Simulation summary

orthorhombic Nb2NiPt in Pmm2, 3 + 3 superlattice / DFT-r2SCAN / average DOS within approximately ±0.4 eV of the Fermi level 0.872 states/eV per atom